ωB97X-D3(BJ) gives the homogeneous gas reaction in which CoH(PF3)3 oxidatively adds SiH2Cl2 to afford CoH(SiH2Cl)Cl(PF3)3 a Hirshfeld charge on the Co in the first reactant of -0.18 e, a Si-Cl distance (reacting bond in the second reactant) of 2.04 Å, a Si-Cl Mayer bond order (reacting bond in the second reactant) of 1.18 and a Hirshfeld charge on the Si in the second reactant of 0.35 e.